DFT results

crystal; method; remark; Ti-N distance in the transition state (breaking bond) [Å]; N-H distance in the transition state (forming bond) [Å]; magnitude of the transition state's imaginary frequency (rigid slab) [cm-1]; net Bader charge on the adsorbate in the transition state [e]; zero-point correction to the forward barrier [eV]
reaction Ti(N(CH3)2)CpN* + H* → TiCpN* + HN(CH3)2* on N/Ti-terminated TiN(100); rev-vdW-DF2; "the saddle is only one stage's, and another may be higher; DFT didn't follow the whole path"; 4.01; 1.03; 121; -0.38; 0.12